Simulation summary

Calculations on the reaction H* + H* → H2(g) (recombinative desorption; both atoms leave one Si atom) with both atoms from the first of two neighbouring top atoms that aren't dimerised (SiH-H and SiH-H) on H-covered Si(001)-2×1, strained by −1.5% in its plane (2.29 nm² cell) with ωB97M-V//r2SCAN+rVV10 (remark: not checked against measurements; includes a rearrangement after desorption) yield a desorption energy of the gaseous product of -0.20 eV.